DFT results

SevenNet-0 (machine-learned potential) predicts that KRbGeF₆ (space group P3m1, no. 156) has a bulk modulus of 18 GPa.